r2SCAN meta-GGA predicts that Ga on As's site near the interface of Al2O3 on In0.5Ga0.5As(110) (9.1 Å into the In0.5Ga0.5As from interface 2, the lower (110) face of In0.5Ga0.5As against Al2O3, at a site bonded to 2 Ga + 2 In) (remark: one site in one model; the same calculation in HSE06 missed its lab check) has an effective correlation energy U (charge 0) of 0.37 eV and an effective correlation energy U (charge -1) of 0.23 eV.

DD-r²SCAN predicts that Ca on Hf's site next to a vacancy of O in monoclinic HfO2 (space group P21/c) (on the O site with 3 Hf neighbours at a mean 2.08 Å, net spin 0 μB at charge +2 and 1 μB at charge +1, in a metastable form at charge +2) (remark: may be a broken-symmetry spin state; one charge is never the lowest (negative U); from an extrapolated curve; such values missed their lab check) has a relaxation energy (charge +2, from the geometry of charge +1) of 1.24 eV and a Huang Rhys factor (charge +2, from the geometry of charge +1) of 40.

r2SCAN meta-GGA predicts that the (Y_Hf–Al_Zr) defect complex in HfZrO₄ (space group Pc) (polar orthorhombic, layer-by-layer Hf/Zr ordering on (001), defect charge -2) (remark: such values missed their lab check) has an initial-state O 1s binding-energy shift from the perfect crystal (one atom 4.1 Å from the defect's centre) of -0.52 eV.

r²SCAN+rVV10//rev-vdW-DF2 gives the reaction Ru(C2H5)Cp(CO)2* → Ru(C2H5)(CO)2* + (Cp)* on Ru(0001) precovered with 1.3 (Cp) per nm² (1.59 nm² cell) (remark: the same calculation in rev-vdW-DF2 missed its lab check on clean surfaces' barriers; no saddle, and the path may rise further) an energy of the proposed path's top above the adsorbed reactant of 0.14 eV and an energy of the proposed path's top relative to the gas-phase reactant of -3.09 eV.

DFT (PBEsol) gives Rh₆₅Ta₃₅ in amorphous form (quenched from the melt) (remark: a learned potential made the glass) a density of 14.2 g/cm³.

PBEsol on HSE06 geometries predicts that C on B's site next to a vacancy of B in BN (space group F-43m) (charge +1, spin 3/2, about Cs symmetry, nucleus: B with 4 N at 1.53 to 1.58 Å, 1.53 Å from the atom with the most spin) has an isotropic ¹¹B hyperfine coupling a of -4.79 MHz, an axial ¹¹B hyperfine coupling b (A∥ = a + 2b) of 0.95 MHz, a quadrupole coupling eQVzz/h of ¹¹B of 0.33 MHz and a net spin on the atom (in its Voronoi cell) of 0.002 electrons.

r2SCAN meta-GGA gives sphalerite-structure Al₀.₇₅Sc₀.₂₅N:(Zn,Zr) with 8.33 at.% Zn and 8.33 at.% Zr relative to all cations (zero pressure, one Al₂₈Sc₁₂Zr₄Zn₄N₄₈ SQS) (remark: not checked against measurements) an energy relative to the wurtzite phase of 102.3 meV per formula unit.

r²SCAN+rVV10//rev-vdW-DF2 predicts that the reaction MoCp(CO)2(NO)* → Mo(cyclo[CCHCHCHCH])(CO)2(NO)* + H* on Mo(321) precovered with 6.6 CO per nm² (A = 1.67 nm²) (remark: the same calculation in rev-vdW-DF2 missed its lab check on clean surfaces' barriers) has an activation barrier from the adsorbed reactant of 1.90 eV, an energy of the transition state relative to the gas-phase reactant of -3.61 eV and an energy of the transition state less that on the clean surface, both relative to the gas of 2.14 eV.

HSE06 ΔSCF on r²SCAN+rVV10 geometries gives a C atom (in C2H6S; bonded to 2 H, C and S) of reacted EtSH (bonded to the surface, from which H2S came loose) on zinc-blende ZnS(110), with one H2S for each top Zn, a third of them split into SH and H (coverage 0.82 per nm²) (remark: not checked against measurements; the surface is metastable, as it has a lower form; other products may be lower) a core-level C 1s binding-energy shift (relative to C bonded to 2 H, C and S in gaseous EtSH) of -1.08 eV.

RPBE//r²SCAN+rVV10 gives the reaction Al(CF3COO)3* → Al(CF3COO)3(g) at the added Al atom (originally bonded to 5 F) on α-AlF3(01-12) with one added AlF3 unit (1.92 nm² cell) (remark: not checked against measurements; a state may be metastable) a desorption energy of the etch product of 1.08 eV.

DD-PBE0 on HSE06 geometries predicts that the (Li_Ga–Al_Ga) defect complex in monoclinic Ga₂O₃ (charge -1, spin 1/2, on the Ga site with 4 O at a mean 1.84 Å and the Ga site with 6 O at a mean 2.00 Å, about C1 symmetry, nucleus: Ga with 6 O at 1.93 to 2.09 Å, 2.01 Å from the atom with the most spin) has a quadrupole coupling eQVzz/h of ⁶⁹Ga of 13.4 MHz and a net spin on the atom (in its Voronoi cell) of -0.007 electrons.

DD-r²SCAN gives the (V_In–S_P) defect complex in zinc-blende InP (minimum-energy configuration at every charge state) a transition level above valence band (-1/-2) of 0.73 eV, a pressure coefficient of the transition level's height above the valence band (-1/-2) of -28 meV/GPa and a pressure coefficient of the transition level's depth below the conduction band (-1/-2) of 116 meV/GPa.